We ran GGA-PBEsol on HfMo₂N₃ in P6₃22, No. 182 and found that its bulk modulus B is 334 GPa.
When Al incorporated on the Sn sublattice (AlSn) (site 2 of 2) in SnF₃ in Fm-3m, No. 225 (1-in-8 replacement) is calculated with GGA-PBEsol (remark: doubtful), the computed largest spacing between adjacent energy levels near the Fermi level is 1.063 eV.
We ran r2SCAN meta-GGA on a neutral Zr vacancy (8-fold site) in Zr5Ge3O in P63/mcm (36-atom cell, from the pure elements) and found that its defect formation enthalpy ΔHf is 2.51 eV.
We ran SevenNet-l3i5 (machine-learned potential) on Ge incorporated on the Ti sublattice (GeTi) in D019 Ti₃Al (1-in-18 replacement) and found that its energy of substitution is -0.69 eV.
When Cd2Sc3Ag in P4/mmm is calculated with GGA-PBEsol, the V/N is 20.6 Å3/atom.
We ran HISS on WSi (100) in P4/nmm, No. 129 (11.0 Å slab) (remark: doubtful: it includes the strain energy of another functional's geometry) and found that its surface energy γ is 3.61 J m⁻².
When Cd4Al3GaBi4Te4 in R3m is calculated with r2SCAN meta-GGA, the density is 6.020 g cm⁻³, the mean nearest-neighbor separation is 2.734 Å, the unit-cell edge length a is 9.085 Å, the lattice constant c is 22.54 Å, the mean Ga–neighbor distance (4 nearest neighbors) is 2.744 Å and the mean Al–neighbor distance (4 nearest neighbors) is 2.738 Å.
When S incorporated on the As sublattice (SAs) (site 2 of 5) in InAl₅As₅Sb in Pm, No. 6 (1-in-20 replacement) is calculated with HSE06 hybrid DFT, the computed largest spacing between adjacent energy levels near the Fermi level is 1.416 eV and the computed E_LUMO − E_HOMO is 0.000 eV.
When the (100) surface of Ca2Pd3Sb2 in C2/m (9.9 Å film) is calculated with GGA-PBEsol, the surface energy γ is 0.81 J m⁻².
We ran GGA-PBEsol on Y₃CuO₆ in P-1, No. 2 and found that its formation energy from the elements is -2.88 eV per atom.
We ran r2SCAN meta-GGA on V2Al3 in P4/m and found that its unit-cell edge length a is 6.041 Å and its lattice constant c is 3.905 Å.
We ran HSE06 hybrid DFT on WPd₁₂Sn₃ in P4/mmm, No. 123 and found that its D(E) averaged from about 0.4 eV below to about 0.4 eV above EF is 0.383 states/eV per atom.